Simulation summary

tetragonal KNaLaNbO5 (space group P4/nmm), Ta incorporated on the Nb sublattice (Ta(Nb)), substituted fraction x = 1/4 by optPBE-vdW (remark: doubtful: it includes the strain energy of another functional's geometry) => substitution energy -0.39 eV
D024 TiPd3 (space group P6_3/mmc), Hf incorporated on the Ti sublattice (Hf(Ti)) (site 1 of 2), substituted fraction x = 1/12 by PBEsol => substitution energy -0.73 eV
orthorhombic dibarium silicate, Sc incorporated on the Ba sublattice (Sc(Ba)) (20-fold site), substituted fraction x = 1/8 by MACE-MPA-0 (machine-learned potential) => substitution energy 0.90 eV
tetragonal Zr2NiAl8 (space group P4/mmm), Co incorporated on the Ni sublattice (Co(Ni)), substituted fraction x = 1/4 by PBEsol => substitution energy -0.15 eV
B20 NiSi (space group P213), Cd substituting for Ni, 1 in 16 by BEEF-vdW (remark: doubtful: it includes the strain energy of another functional's geometry) => substitution energy 4.04 eV
orthorhombic ZrNiSi2 (space group Cmcm), Al incorporated on the Ni sublattice (Al(Ni)), substituted fraction x = 1/8 by MACE-MPA-0 (machine-learned potential) => substitution energy 2.31 eV
orthorhombic YIrZn (space group Cmcm), Pd incorporated on the Ir sublattice (Pd(Ir)), substituted fraction x = 1/12 by r2SCAN+rVV10 => substitution energy -0.28 eV
SrInB2O6 (space group R-3), Si substituting for B, 1 in 8 by r²SCAN => substitution energy -1.78 eV
cubic Rh7In (space group Fm-3m), Ag incorporated on the In sublattice (Ag(In)), substituted fraction x = 1/4 by SevenNet-0 (machine-learned potential) => substitution energy 1.88 eV
cubic CuBC4N4 (copper(I) tetracyanoborate) (space group P-43m), As incorporated on the B sublattice (As(B)), substituted fraction x = 1/4 by r2SCAN+D3(BJ)-ATM => substitution energy 4.24 eV
Y6RuIn2 (space group P31m), Zr substituting for Y (14-fold site), 1 in 18 by PBEsol => substitution energy 0.05 eV
HfZr3S6Se2 (space group P2/m), Lu substituting for Zr (site 3 of 3), 1 in 6 by rVV10 => substitution energy 0.20 eV
orthorhombic NbAu (space group Cmme), Mo incorporated on the Nb sublattice (Mo(Nb)), substituted fraction x = 1/16 by PBEsol => substitution energy 0.42 eV
Heusler HfAu2In, Sn incorporated on the In sublattice (Sn(In)), substituted fraction x = 1/8 by PET-OMat-S (machine-learned potential) => substitution energy 0.44 eV
modified-fluorite ruthenia, Br incorporated on the O sublattice (Br(O)), substituted fraction x = 1/16 by PBEsol => substitution energy 4.59 eV
monoclinic Zn2WO4 (space group C2/c), In incorporated on the Zn sublattice (In(Zn)), substituted fraction x = 1/8 by PET-OMAD-S (machine-learned potential) => substitution energy 0.11 eV